Simulation summary

Task: estimate the r²SCAN ΔSCF on r²SCAN+rVV10 geometries result for a surface Al atom (bonded to F and 3 N; 1.8 Å below the adsorbate-free surface's top heavy atom; Al-F 1.80 Å, Al-N 1.88 Å) beside reacted HCl (split into Cl (on Al) and H (on F)) on F/AlN(0001) at θ = 0.75 F per surface Al (areal coverage of 1.00 per square nanometer) (remark: its lab check passed, but had no case like this; the slab has an unscreened polarization field; other products may be lower).
Answer: final-state (screening) contribution to the Al 2p3/2 binding energy shift from the substrate line 0.33 eV